DFT results

PBE gives rock-salt HfN (001) (No. 225) (11.3 Å slab) (remark: doubtful: it includes the strain energy of another functional's geometry) a surface energy of 1.42 J/m².
LAK gives SnPb₃ (No. 156) a density of states within about 0.4 eV of the Fermi level of 0.311 states/eV per atom.
PBE+D3(BJ) gives a freestanding sheet of VTeSe (No. 156) (3-layer) a cleavage energy of 0.65 J/m².
r2SCAN predicts that Ti2Ni2GeSi (Pmn21) (remark: doubtful: it includes the strain energy of another functional's geometry) has an energy of formation of -0.79 eV per atom.
WC gives Fe₂CoNi (100) (No. 51) (5.3 Å slab) a computed band gap of 0.00 eV.
r2SCAN gives Ga₂NP (112̄0) (No. 156) (5.3 Å slab) a mean distance to the nearest neighbour of 2.000 Å, a distance between the film's outermost nuclei of 4.310 Å and a shortest distance between two atoms of 1.851 Å.
PBE+D3(BJ) predicts that a freestanding sheet of BiSbSeTe₂ (No. 160) (1L) has a computed band gap of 0.77 eV.
LDA gives AuCu3-type LaPd₃ (remark: doubtful: it includes the strain energy of another functional's geometry) an energy of formation of -0.74 eV per atom.
PBEsol predicts that Au₂SiPSb (No. 38) has a density of states within about 0.4 eV of the Fermi level of 0.389 states/eV per atom.
PET-OMAD-S (machine-learned potential) gives the (001) surface of Ti2NbN3 (I4/mmm) (19.2 Å film) a surface energy of 1.32 J/m².
SevenNet-0 (machine-learned potential) gives TaW₂Mo₂ (No. 139) a volume of 16.6 Å³ per atom.
PET-MAD-S 1.6 (machine-learned potential) gives ZrTiSi₂ (No. 31) a volume of 16.3 Å³ per atom.
r2SCAN predicts that a neutral vacant magnesium site in MgRuSn₄ (No. 140) (24 atoms per supercell, pure elements as reference) has a defect formation energy of 0.73 eV.
PBE+D3(BJ) gives lead replacing indium in InGa₃Te₄ (No. 156) (sublattice concentration 1/4) a density of states within about 0.4 eV of the Fermi level of 0.098 states/eV per atom.
revPBE predicts that Pb₄S₃Se (101̄0) (No. 166) (4.9 Å slab) has a computed smallest direct gap of 1.542 eV.
LDA predicts that SnSi₃C₄ (No. 215) has a static permittivity of 11.4.
HSE06@PBE gives 2H-SiC (101̄0) (5.4 Å film with H-terminated surfaces) a computed band gap of 4.47 eV. In experiments on bulk SiC (2H, P63mc), the band gap is 3.33 eV (indirect, exciton gap).
PBEsol predicts that Cd₆Zn₄S₆TeSe₃ (No. 1) has a mean distance from Te to its 4 nearest neighbours of 2.683 Å.
LDA predicts that lead replacing aluminum (next to 1 As and 3 P) in Al₃P₂As (No. 44) (sublattice concentration 1/15) has a lattice constant a of 3.932 Å, a lattice constant b of 11.77 Å, a lattice constant c of 5.550 Å, a mean distance from the doped site to its 4 nearest neighbours of 2.678 Å and a change in volume per atom of 2.491 %.
PBEsol gives a neutral vacant indium site in antiperovskite La₃InC (40 atoms per supercell, pure elements as reference) a defect formation energy of 2.82 eV.
PBEsol predicts that Al₆P₃As₂Sb (100) (No. 5) (6.0 Å slab) has a surface energy of 0.90 J/m².
HSE06@PBE predicts that Sn₂GeSeTe₂ (112̄0) (No. 156) (6.4 Å slab) has a computed smallest direct gap of 0.883 eV.
PBE+D2 gives NbSSe (No. 160) a density of states within about 0.2 eV of the Fermi level of 0.884 states/eV per atom and a mean Fermi velocity of 2.326 10⁵ m/s.
HSE06@PBE gives GaBN₂ (112̄0) (No. 156) (7.2 Å slab) an electron affinity of 2.77 eV.